| compound | space group | system | theory | remark | result |
|---|---|---|---|---|---|
| [Ca(C3H3O4)(H2O)6]⁺(aq) + H2O(aq) ⇌ [Ca(C3H2O4)(H2O)7](aq) + H⁺(aq) | - | ligand, in any protonation state: malonate | ωB97M-V/SMD//B3LYP-D4 with 12 explicit outer waters | this method missed its lab check; the method's mean absolute error on like measurements is 1.6 log units | acidity constant pK_a at 25 °C 3.5; standard free energy of reaction (ΔG°_r, 25 °C) 19.7 kJ mol⁻¹ |
| a Si dangling bond (backed by three Si) near the interface of Al2O3 on Si(001) | - | 0.5 Å into the Si from interface 2, the lower (001) face of Si against Al2O3, total charge 0, reaction: among the atoms of Si-Cl + H2O, a step that breaks Si-Cl, Al-O and O-H and forms Si-O, Al-Cl and O-H | HISS | one path at one site in one model; the products have a lower arrangement; not checked against measurements | E_FS − E_IS -0.54 eV |
| amorphous phase of In-Ga-Zn-O with 2:1:3 cation stoichiometry | - | H atom (neighbours Zn at 1.66 Å (which has 3 O), Zn at 1.69 Å (4 O); nearest O at 2.54 and 2.79 Å) at interstitial H (charge -1; as H on metal; nearest metals Zn at 1.7 Å, Zn at 1.7 Å, Zn at 2.6 Å, Zn at 2.7 Å and Zn at 3.0 Å) | HSE06 on r2SCAN geometries | such values missed their lab check, which had only other elements; a learned potential made the glass; usually not the lowest form at this charge; includes a lasting rearrangement of the glass | C_Q(²H) 0.058 MHz; asymmetry parameter η of the electric field gradient tensor 0.59 |
| amorphous phase of In-Ga-Zn-O with 5:1:6 cation stoichiometry | - | O atom (bonded to 1 In and 3 Zn; to 2 In and 2 Zn without the defect; 1.55 Å from the defect) at an O vacancy with one H 3.3 Å away (charge -1; as H on metal; the missing O was bonded to 2 In and 2 Zn; the metals nearest to the vacant site are In at 1.6 Å, Zn at 1.8 Å, Zn at 2.0 Å, Zn at 2.3 Å and Zn at 3.6 Å) | HSE06 on r2SCAN geometries | such values missed their lab check; a learned potential made the glass; it may ionize in a larger cell; metals trap two of the electrons, and in HSE06 such forms are almost never as stable as charge +1 | ¹⁷O quadrupolar coupling constant C_Q -2.24 MHz |
| hafnium(IV) oxide | Pca21, #29 | Y dopant on a Hf site adjacent to a Si dopant on a Hf site (Y_Hf–Si_Hf), charge 0, spin 1/2, about C1 symmetry, nucleus: Hf with 7 O at 2.03 to 2.37 Å, 2.05 Å from the atom with the most spin | hybrid DFT (HSE06) | a lower, rearranged state exists; the electron may be partly the host's own; the isotropic part lacks core polarization | ¹⁷⁷Hf Fermi contact hyperfine interaction -15.5 MHz; ¹⁷⁷Hf dipolar HFC A_dip (A∥ = A_iso + 2A_dip) -0.52 MHz |
| amorphous phase of In-Ga-Zn-O with 1:1:2 cation stoichiometry | - | O atom (bonded to 2 In and 1 Ga; 3.91 Å from the defect) at interstitial H (charge -1; as a hydroxyl; nearest metals Ga at 2.3 Å, Zn at 2.4 Å, In at 3.0 Å, Ga at 3.1 Å and In at 3.1 Å) | HSE06 on r2SCAN geometries | such values missed their lab check; a learned potential made the glass; it may ionize in a larger cell; metals trap two of the electrons, and in HSE06 such forms are almost never as stable as charge +1 | ¹⁷O quadrupolar coupling constant C_Q 6.00 MHz |
| Ag at the Σ13 (31-40)[0001] symmetric tilt grain boundary in hcp Ru | - | substituting for Ru 3.2 Å from the boundary plane, one solute atom per 0.83 nm² | DFT (r2SCAN) | this method missed its lab check | segregation energy ΔE_seg from a bulk Ru substitutional site (negative if bound) -0.12 eV |
| monoclinic zirconium(IV) oxide | P21/c, #14 | O vacancy defect adjacent to an Y dopant on a Zr site (Vac_O–Y_Zr), charge 0, spin 1/2, on the O site with 3 Zr at a mean 2.09 Å, about C1 symmetry, nucleus: Zr with 6 O at 2.05 to 2.27 Å, 3.49 Å from the atom with the most spin | DD-PBE0 on HSE06 geometries | - | net spin within the atom's Voronoi cell 0.224 electrons |